With a mean-field microkinetic model on RPBE//rev-vdW-DF2 (worse than guessing on published processes), we obtain for thermal atomic layer deposition of molybdenum on the Mo(110) surface using sequential pulses of Mo(EtCp)2H2 and O3 (doses: 10 Pa for 2 s then 100 Pa for 10 s, with 5 s purges) (remark: this model missed its lab check; the growth of metal is probably false, as such processes give oxides; the precursor already loosens a ligand as it lands; the model has no sink for the precursor's carbon, so any that stays limits growth; saturation is unsure, as dense layers rebuild the surface; no growth of Mo, with solid Mo4O11 favoured; that may be false, as this functional puts deposition too far uphill; the precursor alone deposits more if its residues can form a compound) a net Mo growth per cycle (300 °C) of 0.00 atoms/nm².

With r2SCAN+rVV10, we obtain for Ca-alloyed RP Sr5Ti4O13 (1 Sr → Ca per 2 f.u.) (zero-stress equilibrium geometry, P1 symmetry) (remark: not checked against measurements) an effective coordination number of Ca of 7.2, a largest displacement of Ca from its ideal site of 0.17 Å, a mean bond length of Ti of 1.950 Å, a shortest bond of Ti of 1.902 Å, an effective coordination number of Ti of 6 and a largest displacement of Ti from its ideal site of 0.10 Å.

With HSE06 ΔSCF, we obtain for a Si atom (bonded to 3 Si at 2.34 to 2.35 Å and 1 Ge at 2.41 Å; 2.4 Å from the defect's centre; 7.5 Å into the Si0.75Ge0.25 from the interface) at interstitial H (charge -1; 8.7 Å into the Si0.75Ge0.25 from the interface) in a stack of SiO2 on Si0.75Ge0.25(001) biaxially strained to the Si lattice constant (remark: atoms' shifts narrowly missed their lab check; one small model of the interface; the alloy is an ordered stand-in; the frozen core made Si's shifts 12% too large in test molecules) a core-level Si 2p binding-energy shift (relative to the mean line inside the Si0.75Ge0.25 without the defect) of -0.40 eV.

Calculations on an unsupported (0001) film with a thickness of 0.66 nm, made of tantalum disilicide (TaSi2) [P6_222] (number of atomic layers: 3, T: 300 K, transport axis: [10-10]) with PBEsol on rescaled r2SCAN geometries (remark: not checked against measurements) yield a ballistic conductance per width of 6.50 G₀/nm, a ballistic conductance per cross-sectional area of 0.770 ×10¹⁵ S/m², a ratio to the bulk's ballistic conductance per area of 2.14 and a ratio to the bulk's conductivity (at the same constant relaxation time) of 1.93.

Calculations on vanadium at the La position in hexagonal lanthanum oxide [P-3m1] (total spin moment of 0 μB in the +2 charge state and 1 μB in the +1 charge state) with HSE06 + one-dimensional multiphonon theory (remark: from an extrapolated curve; other routes probably dominate; depends on where the coupling is taken; such values missed their lab check badly, and real capture can be far faster) yield a direct multiphonon capture cross-section at 300 K (electron capture at charge +2) of 2e-17 cm², a direct multiphonon capture cross-section at 150 K (electron capture at charge +2) of 3.6e-18 cm², a direct multiphonon capture cross-section at 450 K (electron capture at charge +2) of 9e-17 cm², a direct multiphonon capture coefficient at 300 K (electron capture at charge +2) of 2.3e-10 cm³/s and an activation energy of the capture cross-section near 300 K (electron capture at charge +2) of 0.09 eV.

With collision-limit rate theory on ωB97M-V//ωB97X-D3(BJ), we obtain for the gas-phase ligand exchange MoHCl3 + BH3 → MoH2Cl2 + BH2Cl (remark: not checked against measurements; no saddle was found, and the real rate may be far lower) a log10 of an upper bound on the reaction probability per collision (100 °C, high-pressure limit) of -4.4, a log10 of an upper bound on the reaction probability per collision (200 °C, high-pressure limit) of -3.2, a log10 of an upper bound on the reaction probability per collision (300 °C, high-pressure limit) of -2.5 and a log10 of an upper bound on the reaction probability per collision (400 °C, high-pressure limit) of -2.0.

With HSE06 on r2SCAN geometries, we obtain for an O atom (bonded to 1 In and 3 Zn at 1.95 to 2.15 Å) in amorphous In-Zn oxide (In:Zn = 1:2) (defect-free, quenched sample 7) (remark: such values missed their lab check; a learned potential made the glass; the sign means little, as η is near 1) a quadrupole coupling C_Q of ¹⁷O of 1.97 MHz.

With optB88-vdW on rev-vdW-DF2 geometries, we obtain for an ordered monolayer of the thiol C2H6S (R-SH → RS* + ½ H2, R = ethyl) on adsorbate-free Rh(111) surface (packing density 4.6 molecules/nm², 2 per supercell) (remark: not checked against measurements) a reaction energy per molecule (from the uncoated surface and the gas, negative if favourable) of -2.02 eV.

With r2SCAN+rVV10//rev-vdW-DF2, we obtain for the reaction Sc(MeCp)3(g) + SiH3N(CH3)2(g) → ScSi(s) + 3 cyclo[C(CH2)CHCHCHCH](g) + CH3NCH2(g) + 7/2 H2(g) (remark: this method missed its lab check, putting depositions too far uphill) an electronic reaction energy of 7.75 eV, a reaction free energy with each gas at 1 bar (200 °C) of 3.44 eV, a reaction free energy with each gas at 1 bar (300 °C) of 2.69 eV and a reaction free energy with each gas at 1 bar (400 °C) of 1.95 eV.

Calculations on Os migration by the vacancy mechanism in IrAl [Pm-3m] (starting from Os on Al's site and a vacancy of Al, whose lowest pair has Os moved to Ir's site) with optB86b-vdW on r2SCAN geometries (remark: not checked against measurements; an upper bound; activation energies built on it missed their lab check) yield a migration barrier (in all three dimensions) of 2.10 eV and a top of the highest hop in which the guest moves (above the lowest guest-vacancy pair) of 1.84 eV.

Calculations on the gas-phase dissociative ionization e⁻ + Ti(NMe2)3(O2CH) → Ti(NMe2)3⁺ + O2CH + 2 e⁻ with ωB97M-V//ωB97X-D3(BJ) (remark: not checked against measurements) yield a thermochemical threshold energy at 0 K of 10.69 eV.

Calculations on the recoil ejection of H from the surface of Si0.5Ge0.5(100) with OH on each dimer's Si and H on its Ge, alternating sides along the row (primary knock-on atom H, 0.64 Å deeper than the outermost atom, 1 H–Ge bond to the slab, directed along the normal toward vacuum, 1.22 nm² cell, 0 K) with r2SCAN+rVV10 on r2SCAN geometries (remark: not checked against measurements) yield a frozen-atom removal energy (to take neutral H far away with every atom frozen) of 3.17 eV.

Calculations on the reaction Al(CH3CN)* + 3 F* → Al vacancy + AlF3(CH3CN)(g) at a top Al atom (originally bonded to 6 F) on α-AlF3(01-12) at the hexacoordinated surface site (1.92 nm² surface cell) with r2SCAN+rVV10 (remark: not checked against measurements; a state may be metastable) yield a desorption energy of the etch product of 5.95 eV.

Calculations on the insertion channel of the gas-phase SiF2 + MoBr4 reaction leading to Mo(SiBrF2)Br3 with PW6B95-D3(BJ)//ωB97X-D3(BJ) (remark: the same calculation in ωB97M-V missed its lab check on transition metals' reaction enthalpies) yield a reaction enthalpy at 298 K of -133.0 kJ/mol.

Calculations on the reaction ZnEt2 → ZnEt* + Et* (dissociative adsorption) on adsorbate-free amorphous InGaZnO4 (1.16 nm² supercell) with rev-vdW-DF2//r2SCAN+rVV10 (remark: not checked against measurements; one patch of a glass that a learned potential made) yield an adsorption energy before reaction (negative if bound) of -1.35 eV, a reaction energy (from the separated reactants to the product) of -1.73 eV and a reaction energy (from the separated reactants to the product, at the best site found) of -2.19 eV.

Calculations on an O atom (neighbours Zn at 1.87 Å (which has 3 O), Zn at 1.98 Å (4 O), Zn at 2.04 Å (4 O), Zn at 2.07 Å (5 O); 2.93 Å from the defect) at an O vacancy (charge +2; the missing O was bonded to 2 Ga and 1 Zn; nearest metals Ga at 1.4 Å, Zn at 2.2 Å, Ga at 2.5 Å, Zn at 2.7 Å and Zn at 2.8 Å) in amorphous In-Ga-Zn oxide (In:Ga:Zn = 2:1:3) with r2SCAN with half a core hole (remark: such values missed their lab check; a learned potential made the glass; includes a lasting rearrangement of the glass) yield a shift of the onset of the O K-edge absorption (relative to the same atom without the defect) of 0.08 eV and a shift of the centroid of the O K-edge absorption (relative to the same atom without the defect) of -0.33 eV.

With r2SCAN, we obtain for N on O's site next to Si on Al's site in θ-Al2O3 [C2/m] (in its lowest form at each charge) (remark: not checked against measurements) a lowest principal value of the elastic dipole (positive if it expands the crystal) (charge 0) of -3.2 eV, a middle principal value of the elastic dipole (positive if it expands the crystal) (charge 0) of -1.5 eV and a highest principal value of the elastic dipole (positive if it expands the crystal) (charge 0) of 1.6 eV.

Calculations on Si-C scission of SiF3-CF3 by HF2⁻ in water, modelling a low-k film before or after plasma exposure (etchant conc. 1 M, 3 added explicit waters, 2nd alternate to the lowest path located, associative type) with ωB97M-V/SMD//B3LYP-D4 (remark: this method missed its lab check; rough, as a constrained structure stands in for a saddle) yield a Gibbs energy barrier at 25 °C (largest rise from the reactants or any minimum reached first) of 106.5 kJ/mol.

Calculations on the aqueous cleavage of the Si-C bond of SiF3-CH2CH2SiH3 (a cluster model of SiC or SiCO) by OH⁻ (3 further explicit waters, etchant at 1 mol/L, associative path) with DLPNO-CCSD(T)/CBS//B3LYP-D4 plus ωB97M-V/SMD solvation (remark: this method missed its lab check) yield a Gibbs energy of the reactant complex relative to the separated reactants (25 °C) of 34.9 kJ/mol, a Gibbs energy of the intermediate relative to the separated reactants (adduct, 25 °C) of -47.4 kJ/mol, a Gibbs energy of the second transition state relative to the separated reactants (Si-O forms, Si-C breaks and H transfer, 25 °C) of 103.0 kJ/mol and a Gibbs energy of the product complex relative to the separated reactants (25 °C) of -153.8 kJ/mol.

Calculations on a Si_{Zr}-Si_{Zr} pair in monoclinic zirconia [P2_1/c] (charge 0, atom: O with 2 Si at 1.67 to 1.87 Å and 1 Zr at 2.31 Å, 1.7 Å from the defect) with PBEsol ΔSCF on r2SCAN geometries (remark: such values missed their lab check) yield a core-level O 1s binding-energy shift (relative to the same site in the perfect crystal) of 1.09 eV and a core-level O 1s binding-energy shift (relative to the mean over O's sites in the perfect crystal) of 0.87 eV.

Calculations on the reaction N2O* → NO* + N* on Ir(111) precovered with 1.9 (MeCp) per nm² (1.61 nm² cell) with RPBE//rev-vdW-DF2 (remark: not checked against measurements) yield a reaction energy (each species adsorbed separately) of -0.90 eV.

Calculations on a wurtzite Al0.67Sc0.33N(0001) capacitor with short-circuited Mo(110) electrodes (8 cation planes thick, ordered alloy with zigzag chains of the rarer cation, bcc Mo strained to fit the film, abrupt single-domain model, with Sc in place of all the outermost cations at its top interface, polarized toward the top interface, at the interface that the polarization points away from) with r2SCAN+rVV10 (remark: not checked against measurements) yield a distance from the film's outermost cations to the electrode's first plane of 2.56 Å, a buckling of the electrode's first plane of 0.29 Å, a Bader charge of the nearer half of the electrode of 3.54 e/nm², a mean Bader charge of the film's outermost N of -2.01 e and a greatest height of the film's N beyond its outermost cations of 0.88 Å.

With PBEsol on r2SCAN geometries, we obtain for substitutional boron on an tantalum site in a-Ta4N5 (unweighted average over sites) (remark: not checked against measurements; a learned potential made the glass; some hops differ from the host atom's; only 1 site gave a value; sites were chosen for an easy hop of the host's atom) a binding energy to a neighbouring Ta vacancy (positive if they attract) of 0.33 eV and an activation energy of the vacancy hop relative to Ta's own (barrier difference less binding) of -0.40 eV.

Calculations on substitutional germanium on an tantalum site in a-Ir45Ta55 (unweighted average over sites) with r2SCAN (remark: not checked against measurements; a learned potential made the glass; only 2 sites gave a value; sites were chosen for an easy hop of the host's atom) yield a binding energy to a neighbouring Ta vacancy (positive if they attract) of -0.38 eV.

Calculations on an O atom (in O2Ru; bonded to Ru, and to 2 W of the surface) of reacted RuO4 (split into O2Ru (on W) and 2 × O (on W)) on W(110), with half a layer of O in threefold hollows (2×1) (coverage 0.88 per nm²) with PBEsol ΔSCF on r2SCAN+rVV10 geometries (remark: not checked against measurements; other products may be lower) yield a core-level O 1s binding-energy shift (relative to O bonded to Ru in gaseous RuO4, after adding the adsorbate-free surface's work function) of -3.94 eV.

Calculations on Fe_{Hf} in ordered Hf0.5Zr0.5O2 [Pc] (polar orthorhombic polymorph, (001) planes occupied alternately by hafnium and zirconium, defect with net charge +1, electron spin 5/2 and symmetry close to C1) with r2SCAN on HSE06 geometries (remark: a lower, rearranged state exists) yield a net spin on all the Fe atoms of 3.48 electrons, a net spin on all the Hf atoms of 0.00 electrons, a net spin on all the O atoms of 1.50 electrons and a net spin on all the Zr atoms of 0.01 electrons.

With HSE06-D3(BJ)//r2SCAN+rVV10 with a CCSD(T) cluster correction, we obtain for the reaction C3H7* → H* + C3H6(g) (β-hydride elimination; the group's β H atom goes to the Si atom that bore the alkyl) at the two atoms of one dimer (Si-C3H7 and Si-H) on otherwise H-terminated Si(001)-(2×1) (2.36 nm² supercell) (remark: not checked against measurements) an activation barrier of 3.47 eV and a reverse barrier (from the adsorbed products) of 2.16 eV.

Calculations on the gas-phase dissociation MnCp(CO)(CNMe) → MnCp(CNMe) + CO (CNMe: methyl isocyanide) with PBE0-D3(BJ)//ωB97X-D3(BJ) (remark: not checked against measurements; a ground state's spin is unsure) yield a bond dissociation energy at 0 K of 0.90 eV.

With r2SCAN+rVV10, we obtain for a surface N atom (bonded to 3 Al, and to Si of the adsorbate; level with the adsorbate-free surface's top heavy atom; one of 2 alike) beside reacted Si2H6 (split into H4Si2 (on N) and 2 × H (on Al)) on pristine AlN(10-10) (adsorbed at an areal density of 1.08/nm²) (remark: other products may be lower) a shortest bond length N-Al of 1.90 Å, a longest bond length N-Al of 1.98 Å and a bond length N-Si (to the adsorbate) of 1.73 Å.

Calculations on an In atom (bonded to 5 O at 2.08 to 2.24 Å) in non-crystalline In-Zn oxide of metal composition In:Zn = 5:1 (defect-free, melt-quenched sample 5) with r2SCAN (remark: such values missed their lab check, which had only other elements; a learned potential made the glass) yield a quadrupole coupling C_Q of ¹¹⁵In of 200 MHz and a field-gradient asymmetry η of 0.83.

With HSE06, we obtain for a Mg_{Ti}-V_{O} pair in rutile (titanium dioxide) (charge +1, spin 1/2, about C1 symmetry, nucleus: Ti with 6 O at 1.86 to 2.04 Å, 4.51 Å from the atom with the most spin) (remark: this charge is never the stable one) an isotropic ⁴⁷Ti hyperfine coupling a of -0.30 MHz, an axial ⁴⁷Ti hyperfine coupling b (A∥ = a + 2b) of -0.11 MHz, a quadrupole coupling eQVzz/h of ⁴⁷Ti of -22.4 MHz, a field-gradient asymmetry η of 0.22, a net spin on the atom (in its Voronoi cell) of 0.001 electrons and a net d spin on the atom (in its PAW sphere) of 0.001 electrons.

With r2SCAN+rVV10, we obtain for a 6-atom Co cluster on the hydroxylated m-HfO2 (-111) surface, with terminal and bridging OH coverages of 2.3 and 2.3 nm⁻² (lowest-energy 2D structure, lying flat) a shortest Co-Co distance within the cluster of 2.28 Å, a shortest distance to a surface O atom of 2.00 Å, a net Bader charge on the cluster of 0.62 e, a net Hirshfeld spin moment on the cluster of 12.2 μB and an adhesion energy against the free cluster frozen in this shape (positive if bound) of 6.02 eV.